Simulation summary

At the DFT-LDA level, NaHgSbTe4 (I-4) (remark: without LO-TO splitting) shows a highest phonon wavenumber at q = 0 (without LO–TO splitting) of 180 cm^-1. According to DFT (r2SCAN), BaTa₂Se₆ (P3̄1m) (remark: without LO-TO splitting) has a highest phonon wavenumber at q = 0 (without LO–TO splitting) of 231 cm^-1. At the DFT (r2SCAN) level, Pb₄CdSnTe₆ (P3̄m1) (remark: without LO-TO splitting) shows a highest phonon wavenumber at q = 0 (without LO–TO splitting) of 129 cm^-1. According to PET-OMat-S (machine-learned potential), K2N3Br (P4/mbm) (remark: without LO-TO splitting) has a highest phonon wavenumber at q = 0 (without LO–TO splitting) of 2159 cm^-1. According to hybrid DFT (HSE06), Cd3HgSTe3 (Pm) (at 6 GPa) (remark: without LO-TO splitting) has a highest phonon wavenumber at q = 0 (without LO–TO splitting) of 290 cm^-1. According to DFT (r2SCAN), Ca₂PbS₃ (P3̄m1) (remark: without LO-TO splitting) has a highest phonon wavenumber at q = 0 (without LO–TO splitting) of 305 cm^-1. At the PET-OMat-S (machine-learned potential) level, HfCrN (P4/nmm) (remark: without LO-TO splitting) shows a highest phonon wavenumber at q = 0 (without LO–TO splitting) of 525 cm^-1. At the DFT-LDA level, RuAl₂ (Fddd) (external pressure of 8 GPa) (remark: without LO-TO splitting) shows a highest phonon wavenumber at q = 0 (without LO–TO splitting) of 501 cm^-1. According to DFT (PBEsol), LaCo₂Ge₂ (I4/mmm) (remark: without LO-TO splitting) has a highest phonon wavenumber at q = 0 (without LO–TO splitting) of 288 cm^-1. At the DFT (r2SCAN) level, NaBeAs (P6̄m2) (keeping the NaBeP lattice) (remark: without LO-TO splitting) shows a highest phonon wavenumber at q = 0 (without LO–TO splitting) of 681 cm^-1. According to PET-MAD-S 1.6 (machine-learned potential), MgTaCu₂ (Pmmm) (remark: without LO-TO splitting) has a highest phonon wavenumber at q = 0 (without LO–TO splitting) of 274 cm^-1. At the MACE-MPA-0+D3(BJ) (machine-learned potential) level, HgPbZn₃S₃Te₂ (Cm) (keeping the CdHgZn₃S₃Te₂ lattice) (remark: without LO-TO splitting) shows a highest phonon wavenumber at q = 0 (without LO–TO splitting) of 330 cm^-1.